Task: estimate the r2SCAN result for Ba₃Ir₂O₉ [R-3c].
Answer: modulus of the iridium nuclear quadrupole coupling e²Qq/h 13.5 MHz and Ir NQR frequency ν_NQR (highest line) 6.75 MHz

Task: estimate the r2SCAN+rVV10 result for P42/nmc ZrO2(100) on P3221 SiO2(10-10).
Answer: shortest film–substrate distance 1.62 Å

Task: estimate the r2SCAN with HSE06 band edges result for As replacing Nb (As_Nb) in trigonal LiNbO₃ (growth conditions giving the lowest defect formation energy).
Answer: defect formation energy ΔH_D,q (q = +4, E_F = E_V) -3.61 eV, defect formation energy ΔH_D,q (q = +3, E_F = E_V) -2.19 eV, defect formation energy ΔH_D,q (q = +2, E_F = E_V) -0.81 eV, defect formation energy ΔH_D,q (q = +1, E_F = E_V) 0.18 eV, defect formation energy ΔH_D,q (q = 0, E_F = E_V) 1.46 eV and defect formation energy ΔH_D,q (q = -1, E_F = E_V) 5.38 eV

Task: estimate the r2SCAN result for the 193Ir nuclear gamma resonance (NGR) spectrum of BIrPd [P2₁/m].
Answer: ΔE_Q(Ir) -3.95 mm/s, main component V_zz of the EFG tensor at Ir -25.1 ×10²¹ V/m² and EFG asymmetry parameter η at the Ir site 0.35

Task: estimate the r2SCAN result for ordered Mg₀.₅Hg₀.₅S [I-42d].
Answer: polaronic hole mass 1.7 m_0

Q: What does r2SCAN give for the 193Ir nuclear gamma resonance (NGR) spectrum of IrNiRhRu [R3m]?
A: The ΔE_Q(Ir) is 0.63 mm/s, the main component V_zz of the EFG tensor at Ir is 4.08 ×10²¹ V/m² and the EFG asymmetry parameter η at the Ir site is 0.00.

Task: estimate the r2SCAN with hybrid band edges result for amorphous Ti0.8Ba0.2O1.8 on GaN (remark: a learned potential made the glass; this method missed its lab check).
Answer: valence-edge offset (hole barrier) 0.964 eV

Q: What does r2SCAN + SOC give for Cu₂HfSe₃ [C2/m] (remark: The undoped crystal's own electrons and holes change the coefficient by 10 μV/K or more up to 10¹⁸ per cm³ at 600 K and up to 10¹⁹ at 900 K, and the second set's often at heavier doping and lower temperature too. Those values, of which some even have their sign reversed, hang on the gap, and on giving electrons and holes the same relaxation time. r2SCAN usually makes a gap too narrow)?
A: The Seebeck coefficient α (undoped, direction of maximum σ, T = 300 K) is 72 μV K⁻¹ and the thermoelectric power of the undoped crystal along its second-best conducting axis at 300 K is -560 μV K⁻¹.

Q: What does r2SCAN give for a neutral Si vacancy defect (v_Si) in 6H-CSi [P6₃mc] (Wyckoff 2a, (x, y, z) = (0, 0, 0), Si-rich chemical potentials)?
A: The unrelaxed E_form is 8.37 eV and the ΔM_net is 0.0 μ_B.

Q: What does r2SCAN + SOC give for conduction electrons in AsCa₃P [P2₁/c] (remark: The undoped crystal's own electrons and holes change the coefficient by 10 μV/K or more up to 10¹⁸ per cm³ at 900 K, and the second set's often at heavier doping and lower temperature too. Those values hang on the gap, and on giving electrons and holes the same relaxation time. r2SCAN usually makes a gap too narrow. HSE06 gives these bands a gap of 1.48 eV)?
A: The maximum PF/τ at 600 K is 19 ×10¹⁰ W/(m K² s) and the maximum PF/τ at 900 K is 21 ×10¹⁰ W/(m K² s).

Task: estimate the r2SCAN with HSE06 band edges result for Fe replacing Mg (Fe_Mg) in InMg₂N₄Sb [Pmn2₁] (in equilibrium with the host's decomposition products) (remark: further charges may be stable).
Answer: defect formation energy ΔH_D,q (q = +4, E_F = E_V) -0.35 eV, defect formation energy ΔH_D,q (q = +3, E_F = E_V) -0.84 eV, defect formation energy ΔH_D,q (q = +2, E_F = E_V) -1.04 eV and defect formation energy ΔH_D,q (q = +1, E_F = E_V) -0.91 eV

Q: What does r2SCAN give for NdPtSb [P6₃mc]?
A: The main component V_zz of the EFG tensor at Pt is 28.5 ×10²¹ V/m² and the EFG asymmetry parameter η at the Pt site is 0.00.

Task: estimate the r2SCAN+rVV10 result for AuTe₂Y₃ [Fddd].
Answer: main component V_zz of the EFG tensor at Au -5.71 ×10²¹ V/m², EFG asymmetry parameter η at the Au site 0.46, modulus of the gold nuclear quadrupole coupling e²Qq/h 75.5 MHz and Au NQR frequency ν_NQR (highest line) 39.0 MHz

Task: estimate the r2SCAN result for PtAg6Au5 [C2/m].
Answer: main component V_zz of the EFG tensor at Pt 4.20 ×10²¹ V/m² and EFG asymmetry parameter η at the Pt site 0.21

Q: What does r2SCAN + SOC give for TcBr3 [P63/mcm]?
A: The orbital moment μ_L of Tc for b-axis magnetisation is 0.056 μ_B, the orbital moment μ_L of Br for b-axis magnetisation is 0.005 μ_B, the m_orb(Tc) for M ∥ [210] is 0.018 μ_B and the m_orb(Br) for M ∥ [210] is 0.005 μ_B.

Q: What does r2SCAN give for the 197Au Mössbauer spectrum of NaAuGa3 [I4mm]?
A: The ΔE_Q(Au) is -2.06 mm/s, the main component V_zz of the EFG tensor at Au is -19.4 ×10²¹ V/m² and the EFG asymmetry parameter η at the Au site is 0.00.